Compound; Space group; Functional; Cell volume per atom [A^3/atom]
Sr16Al24O48Se3I; F-43m, No. 216; r²SCAN; 17.8
TmNb2B6; P6/mmm, No. 191; r²SCAN; 9.8
Ca7CdIn16O32; P-43m; r²SCANh; 14.1
Y5Pd2Te2; Cmce; PBEsol; 25.4